crystal & system & method & remark & QTAIM charge on Ar [e] & estimated partial volume per Ar atom [Å3] & largest displacement of any host atom (here Ru) [Å] \\
\hline
excess argon atom in a-Ru50Ta50 & in one cell, at the highest saddle of the easiest endless path, with nearby atoms Ru 2.33, Ru 2.45, Ta 2.45, Ta 2.54, Ta 2.71, Ta 3.03 Å away & r2SCAN meta-GGA & a learned potential made the glass & -0.33 & 24.6 & 0.98 \\